DFT results

LAK gives Al2O3 (space group R3m) (remark: doubtful: it includes the strain energy of another functional's geometry) an energy relative to the Pna21 structure of 82.72 meV/atom. MS2 gives α-quartz SiO₂ (space group P3₂21) (remark: doubtful: it includes the strain energy of another functional's geometry) an energy relative to the Pna21 structure of -1.65 meV/atom. DFT-PBE gives chalcopyrite MgSiN₂ (remark: doubtful: it includes the strain energy of another functional's geometry) an energy relative to the Pna21 structure of 28.98 meV/atom. DFT-PBE predicts that Sc2O3 (space group R-3) (remark: doubtful: it includes the strain energy of another functional's geometry) has an energy relative to the Pna21 structure of 4.66 meV/atom. DFT-PBE gives ZnGeN₂ (space group P3m1) an energy relative to the Pna21 structure of 195.1 meV/atom. PET-OMAD-S (machine-learned potential) predicts that LiInSe₂ (space group P4/mmm) has an energy relative to the Pna21 structure of 138.0 meV/atom. WC predicts that MgSiSb₂ (space group I4̄2d) (remark: doubtful: it includes the strain energy of another functional's geometry) has an energy relative to the Pna21 structure of -5.50 meV/atom. MS2 predicts that α-LiGaO₂ (remark: doubtful: it includes the strain energy of another functional's geometry) has an energy relative to the Pna21 structure of -39.46 meV/atom. LDA+U gives Li₃CuF₆ (space group R3̄) (remark: doubtful: it includes the strain energy of another functional's geometry) an energy relative to the Pna21 structure of 2.46 meV/atom.